Calculated properties

| compound | symmetry | system | theory | AMSET input longitudinal modulus [GPa] |
|---|---|---|---|---|
| Mg3S2Se | P-3m1, trigonal | temperature: 900, bands: hse06, carriers: holes, doping: 19 | strained cells' stresses (r²SCAN) | 147 |
| Cu2MgGeTe4 | I-42m | - | strained cells' stresses (r²SCAN+rVV10) | 81 |
| Na2CdTeS | P3m1 | - | strained cells' stresses (r²SCAN) | 48 |
| Cu2CdSiSe4 | I-42m | temperature: 300, bands: hse06, carriers: holes, doping: 19 | strained cells' stresses (r²SCAN) | 102 |